Simulation summary

When a (110) film of BiSn2Sr2 (slab thickness of about 9 Å, surface indexed in the ordered cell) is calculated with DFT-HSE06, the density of states within about 0.2 eV of the Fermi level is 0.498 states/eV per atom.
When the (100) surface of tetragonal CuPtRhNb in I-4m2 (7.8 Å thick film) is calculated with r2SCAN+D3(BJ)+SOC, the density of states within about 0.2 eV of the Fermi level is 0.961 states/eV per atom.
We ran DFT-r2SCAN on the (10-10) surface of Ag5Cu4 in P31m (12.4 Å film) and found that its density of states within about 0.2 eV of the Fermi level is 0.280 states/eV per atom.
When hexagonal Ga3RhIr2Zr3 in P-62m is calculated with DFT-PBEsol, the density of states within about 0.2 eV of the Fermi level is 0.520 states/eV per atom.